Calculated properties

amorphous HfO2 with 6.7 OH per 100 Å² of surface, reaction Mo(C6H6)2 → Mo(C6H6)* + C6H6, 1.19 nm² supercell, gas pressure 10 Pa
functional: transition-state theory on r²SCAN+rVV10
remark: this method missed its lab check on sticking probabilities; a lower path may exist; a structure isn't fully relaxed; one patch of a glass that a learned potential made; the saddle covers only part of the step; the saddle may be that of another motion
log10(net TOF / s⁻¹) at 150 °C, without competing reactions: -7.1
log10(net TOF / s⁻¹) at 250 °C, without competing reactions: -5.3
log10(net TOF / s⁻¹) at 350 °C, without competing reactions: -4.4
log10(net TOF / s⁻¹) at 450 °C, without competing reactions: -3.8

Si(100)-(2×1):Cl with one Cl per dimer atom, reaction PH2(tBu) → PH(tBu)* + H* (opening one of the surface's Si-Si bonds; PH2(tBu) = (tert-butyl)phosphine), 1.18 nm² supercell, gas pressure 10 Pa
functional: transition-state theory on optB88-vdW//r²SCAN+rVV10
remark: r2SCAN+rVV10 missed its lab check on sticking probabilities; the product can fall back, so it assumes a further step that takes 1 s; with estimated vibrations
log10(net TOF / s⁻¹) at 150 °C, without competing reactions: -18.2
log10(net TOF / s⁻¹) at 250 °C, without competing reactions: -17.5
log10(net TOF / s⁻¹) at 350 °C, without competing reactions: -17.0
log10(net TOF / s⁻¹) at 450 °C, without competing reactions: -16.6

NH2/NH-terminated amorphous Si3N4 (4.3 NH2/nm², 4.3 NH/nm²), reaction Ru(dmbd)(CO)3 → RuC9H10O3(NH2)* (in which the surface's Si-N bond parts, with what it took from the surface in brackets; Ru(dmbd)(CO)3 = tricarbonyl(2,3-dimethylbutadiene)ruthenium) at a full inhibitor layer of butanal (bound by butanal → C4H8O*; 0.9 per nm²), 1.16 nm² supercell, gas pressure 10 Pa
functional: transition-state theory on optB88-vdW//r²SCAN+rVV10
remark: not checked against measurements; its edge-sharing tetrahedra may be unusually reactive; one patch of a glass that a learned potential made; the product can fall back, so it assumes a further step that takes 1 s; the slab has a lower form; with estimated vibrations
log10(net TOF / s⁻¹) at 150 °C, without competing reactions: -16.2
log10(net TOF / s⁻¹) at 250 °C, without competing reactions: -16.2
log10(net TOF / s⁻¹) at 350 °C, without competing reactions: -16.2

bare molybdenum(110), reaction [C6H17N2Si]* + Mo(C6H6)2 → [C6H17N2Si]Mo(C6H6)* + C6H6 at a full inhibitor layer of bis(dimethylamino)dimethylsilane (bound by SiMe2(NMe2)2 → SiC6H17N2* + ½ H2; 2.0 per nm²), 1.54 nm² supercell, gas pressure 10 Pa
functional: transition-state theory on rev-vdW-DF2//r²SCAN+rVV10
remark: not checked against measurements; a spectator ligand has slipped on or left its metal; a structure isn't fully relaxed; from a constrained structure, not a true saddle; with estimated vibrations
log10(net TOF / s⁻¹) at 150 °C, without competing reactions: -24.4
log10(net TOF / s⁻¹) at 250 °C, without competing reactions: -19.2
log10(net TOF / s⁻¹) at 350 °C, without competing reactions: -15.9